Calculations on gaseous Ru(dmpd)2⁺ (doublet, cation of: bis(2,4-dimethylpentadienyl)ruthenium) with ωB97X-D3(BJ) yield a length of the shortest bond between central Ru and ligand C of 2.192 Å, a maximum centre-to-ligand Ru–C distance of 2.256 Å and a dmpd-Ru-dmpd angle of 166 degrees.
With PBE0-D3(BJ), we obtain for gaseous Ru(PhEt)(chd) (PhEt: ethylbenzene, chd: 1,3-cyclohexadiene) a shortest Ru-C distance, centre to ligand of 2.118 Å, a max. Ru-C bond length (central atom to ligand) of 2.235 Å, an intrinsic atomic orbital charge on the central Ru of 0.58 e and a net Bader charge on the Ru center of 0.62 e.
With ωB97X-D3(BJ), we obtain for gaseous RuCp(dmpd) (name: (cyclopentadienyl)(2,4-dimethylpentadienyl)ruthenium) a length of the shortest bond between central Ru and ligand C of 2.135 Å, a maximum centre-to-ligand Ru–C distance of 2.237 Å and a Cp-Ru-dmpd angle of 174 degrees.
Calculations on gaseous RuCp(CO)⁺ (singlet, cation of: carbonyl(cyclopentadienyl)ruthenium) with ωB97X-D3(BJ) yield a length of the shortest bond between central Ru and ligand C of 1.973 Å, a maximum centre-to-ligand Ru–C distance of 2.190 Å and a C–Ru–Cp bond angle of 125 deg.
Calculations on gaseous Ru(allyl)Br⁺ (quartet, cation of: (allyl)bromoruthenium) with ωB97X-D3(BJ) (remark: a ground state's spin is unsure) yield a length of the shortest bond between central Ru and ligand C of 2.142 Å, a maximum centre-to-ligand Ru–C distance of 2.193 Å, a d(Ru–Br) of 2.309 Å and a Br-Ru-allyl angle of 158 degrees.
With ωB97X-D3(BJ), we obtain for gaseous Ru(dmpd) (name: (2,4-dimethylpentadienyl)ruthenium) a length of the shortest bond between central Ru and ligand C of 2.061 Å and a maximum centre-to-ligand Ru–C distance of 2.170 Å.
Calculations on gaseous Ru(PhEt) (name: (ethylbenzene)ruthenium) with ωB97X-D3(BJ) yield a length of the shortest bond between central Ru and ligand C of 2.220 Å and a maximum centre-to-ligand Ru–C distance of 2.247 Å.
With PBE0-D3(BJ), we obtain for gaseous Ru(PhEt)(cod) (PhEt: ethylbenzene, cod: 1,5-cyclooctadiene) a shortest Ru-C distance, centre to ligand of 2.124 Å, a max. Ru-C bond length (central atom to ligand) of 2.260 Å, an intrinsic atomic orbital charge on the central Ru of 0.60 e and a net Bader charge on the Ru center of 0.62 e.